Calculated properties

At the r2SCAN+rVV10 level, a surface O atom (bonded to Ga and In, and to Cl of the adsorbate; 0.1 Å above the adsorbate-free surface's top heavy atom) beside reacted ClF3 (split into ClF2 (on In and O) and F (on Zn)) on bare amorphous InGaZnO4 (coverage 0.86 per nm²) (remark: one small patch, and a learned potential made the glass; other products may be lower) shows an interatomic distance between bonded O and Ga atoms of 1.99 Å, an interatomic distance between bonded O and In atoms of 2.34 Å and a distance from surface O to the bonded Cl atom of the adsorbate of 1.60 Å.